First-principles data

We ran rev-vdW-DF2 on r2SCAN+rVV10 geometries on one H2 molecule in non-crystalline Sc2O3 (at one cell's bottleneck, in a ring of 4 Sc and 4 O atoms, centred 1.6 Å from the nearest atom of the undisturbed glass, closest contact H to O 1.69 Å) (remark: not checked against measurements; a learned potential made the glass; for the intact gas, which may also react with the glass; the top is approximate, as no saddle converged) and found that its energy barrier for permeation from the gas phase to the highest saddle point on the most favourable path through the glass is 1.52 eV and its diffusion barrier (highest point on the lowest-barrier path through the glass, relative to the lowest-energy site) is 1.02 eV.

We ran PBE0-D3(BJ) on r2SCAN+rVV10 geometries on one NH3 molecule in non-crystalline As2Se3 (at the migration bottleneck of one glass model, centred 2.41 Å from the nearest atom before gas insertion, tightest contact 2.35 Å from guest H to host Se) (remark: not checked against measurements; a learned potential made the glass; a lower path may be missing) and found that its energy barrier for permeation from the gas phase to the highest saddle point on the most favourable path through the glass is 0.27 eV and its diffusion barrier (highest point on the lowest-barrier path through the glass, relative to the lowest-energy site) is 0.83 eV.

We ran PBE0-D3(BJ) on r2SCAN+rVV10 geometries on one Ne atom in non-crystalline Al2SiO5 (remark: not checked against measurements; a learned potential made the glass) and found that its overall permeation barrier along the optimal minimum-energy path (MEP) through the glass, referenced to the isolated gas species (5-cell median) is 1.77 eV.

When one Ar atom in non-crystalline La2Si2O7 (at the migration bottleneck of one glass model, centred 1.72 Å from the nearest atom before gas insertion, tightest contact 2.69 Å from guest Ar to host O) is calculated with r2SCAN on r2SCAN+rVV10 geometries (remark: not checked against measurements; a learned potential made the glass; bonds of the glass change; what the saddle joins is unconfirmed; the top is approximate, as no saddle converged), the energy barrier for permeation from the gas phase to the highest saddle point on the most favourable path through the glass is 3.04 eV and the diffusion barrier (highest point on the lowest-barrier path through the glass, relative to the lowest-energy site) is 2.90 eV.

When one triplet O2 molecule in non-crystalline Y2Si2O7 (at one cell's bottleneck, in a ring of 2 Y, 3 Si and 5 O atoms, centred 1.61 Å from the nearest atom of the undisturbed glass, closest contact O to O 2.32 Å) is calculated with PBE0-D3(BJ) on r2SCAN+rVV10 geometries (remark: not checked against measurements; a learned potential made the glass; bonds of the glass change; the search can miss sites where the gas takes an electron or reacts; a lower path may be missing), the energy barrier for permeation from the gas phase to the highest saddle point on the most favourable path through the glass is 3.43 eV and the diffusion barrier (highest point on the lowest-barrier path through the glass, relative to the lowest-energy site) is 3.21 eV.

When one Xe atom in non-crystalline GeSe2 is calculated with PBE0-D3(BJ) on r2SCAN+rVV10 geometries (remark: not checked against measurements; a learned potential made the glass; in some cells what the saddle joins is unconfirmed, or counted from a lower form of the glass, or the top is approximate, as no saddle converged), the overall permeation barrier along the optimal minimum-energy path (MEP) through the glass, referenced to the isolated gas species (5-cell median) is 1.07 eV and the energy barrier for diffusion along the easiest path through the glass (highest point minus lowest-energy site, median of 5 supercells) is 1.29 eV.

We ran r2SCAN+rVV10 on one Cl2 molecule in bond-switching model of amorphous SiO2 at normal density (at one cell's bottleneck, in a ring of 7 Si and 7 O atoms, centred 2.54 Å from the nearest atom of the undisturbed glass, closest contact Cl to O 2.61 Å) (remark: not checked against measurements; the glass is a bond-switching model) and found that its energy barrier for permeation from the gas phase to the highest saddle point on the most favourable path through the glass is 1.27 eV, its diffusion barrier (highest point on the lowest-barrier path through the glass, relative to the lowest-energy site) is 1.85 eV and its zero-point vibrational energy correction to the permeation barrier height is 0.05 eV.

When one triplet O2 molecule in non-crystalline SnO2 is calculated with r2SCAN+rVV10 (remark: not checked against measurements; a learned potential made the glass; the search can miss sites where the gas takes an electron or reacts; in some cells the gas is partly an ion, which semilocal DFT favours, or some of the gas's spin passes to the glass, or a lower path may be missing, or what the saddle joins is unconfirmed, or the barrier is only a lower bound for its path, or the top is approximate, as no saddle converged, or one of the path's saddles is unconfirmed, so the barrier may be too low), the overall permeation barrier along the optimal minimum-energy path (MEP) through the glass, referenced to the isolated gas species (5-cell median) is 3.67 eV, the E_top − E_gas for permeation, ZPE included (highest point of the easiest path through the glass above the free-gas level, 5-cell median) is 3.73 eV, the energy barrier for diffusion along the easiest path through the glass (highest point minus lowest-energy site, median of 5 supercells) is 2.68 eV and the E_diff incl. ZPE (top of easiest path through the glass vs. lowest site, median of 5 cells) is 2.68 eV.

We ran rev-vdW-DF2 on r2SCAN+rVV10 geometries on one N2 molecule in non-crystalline ZrSiO4 (at one cell's bottleneck, in a ring of 2 Zr, 3 Si and 5 O atoms, centred 1.85 Å from the nearest atom of the undisturbed glass, closest contact N to O 2.26 Å) (remark: not checked against measurements; a learned potential made the glass) and found that its energy barrier for permeation from the gas phase to the highest saddle point on the most favourable path through the glass is 2.78 eV and its diffusion barrier (highest point on the lowest-barrier path through the glass, relative to the lowest-energy site) is 2.36 eV.

We ran PBE0-D3(BJ) on r2SCAN+rVV10 geometries on one He atom in amorphous Ta2O5 (at one cell's bottleneck, in a ring of 6 Ta and 6 O atoms, centred 1.73 Å from the nearest atom of the undisturbed glass, closest contact He to O 2.09 Å) (remark: not checked against measurements; a learned potential made the glass) and found that its energy barrier for permeation from the gas phase to the highest saddle point on the most favourable path through the glass is 0.77 eV and its diffusion barrier (highest point on the lowest-barrier path through the glass, relative to the lowest-energy site) is 0.78 eV.

When one N2 molecule in non-crystalline Hf2Si2O5N2 (at one cell's bottleneck, in a ring of 3 Hf, 1 Si, 3 N and 1 O atoms, centred 2.15 Å from the nearest atom of the undisturbed glass, closest contact N to N 2.34 Å) is calculated with rev-vdW-DF2 on r2SCAN+rVV10 geometries (remark: not checked against measurements; a learned potential made the glass; for the intact gas, which may also react with the glass; the gas is partly an ion, which semilocal DFT favours), the energy barrier for permeation from the gas phase to the highest saddle point on the most favourable path through the glass is 2.61 eV and the diffusion barrier (highest point on the lowest-barrier path through the glass, relative to the lowest-energy site) is 2.44 eV.

We ran rev-vdW-DF2 on r2SCAN+rVV10 geometries on one HF molecule in a-SiOₓ (x = 1.75, Si40O70 model) (remark: not checked against measurements; the glass is a bond-switching model; in some cells one of the path's saddles is unconfirmed, so the barrier may be too low) and found that its overall permeation barrier along the optimal minimum-energy path (MEP) through the glass, referenced to the isolated gas species (5-cell median) is 0.26 eV and its energy barrier for diffusion along the easiest path through the glass (highest point minus lowest-energy site, median of 5 supercells) is 0.66 eV.